Computed values

## rhombohedral intermetallic Sc<sub>4</sub>Rh<sub>2</sub>AgIn in R-3m, no. 166
r²SCAN results
formation energy: -0.7 eV per atom

## SrYAgBr6 in P-31c
r²SCAN+rVV10 results
formation energy: -1.8 eV per atom